Within PBE, Fe2Co2Ni in Imm2 is found to have a density of 8.513 g/cc, a mean nearest-neighbour (NN) spacing of 2.494 angstrom, a unit-cell parameter a of 2.527 angstrom, a b lattice parameter of 3.466 angstrom, a unit-cell parameter c of 12.84 angstrom and an average distance d_avg from Ni to the 12 nearest atoms of 2.511 angstrom.
Within PBEsol, CoCu in P4/mmm is found to have a density of 9.252 g/cc, a mean nearest-neighbour (NN) spacing of 2.436 angstrom, an average distance d_avg from Cu to the 12 nearest atoms of 2.498 angstrom and an average distance d_avg from Co to the 12 nearest atoms of 2.498 angstrom.
InAlSc8La2N12 in #12 was studied in r²SCAN, where its density equals 5.213 g/cc, its mean nearest-neighbour (NN) spacing equals 2.181 angstrom, its unit-cell parameter a equals 10.87 angstrom, its b lattice parameter equals 10.07 angstrom, its unit-cell parameter c equals 5.628 angstrom and its β (conventional cell) equals 101.5 deg.
Within PBE, Ag2As2S3Se3 in Cm is found to have a density of 4.399 g/cc, a mean nearest-neighbour (NN) spacing of 2.395 angstrom, a unit-cell parameter a of 10.27 angstrom, a b lattice parameter of 8.050 angstrom, a unit-cell parameter c of 7.611 angstrom and a β (conventional cell) of 123.0 deg.